DFT results

[rev-vdW-DF2] CCHCCHCO on Ru(0001) (remark: this method missed its lab check): formation energy (against CH4(g), H2O(g) and H2(g)) = 4.80 eV